First-principles data

Task: estimate the MACE-MPA-0 (machine-learned potential) result for a (11-20)-oriented rhombohedral RuTa surface in R-3m (d_slab = 8.7 Å).
Answer: surface energy 2.3 J/m²

Q: What does r2SCAN+D3(BJ) give for the (110) surface of Sr2HfSiO6 in Fm-3m (5.5 Å film) (remark: doubtful: it includes the strain energy of another functional's geometry)?
A: The surface energy is 2.6 J/m².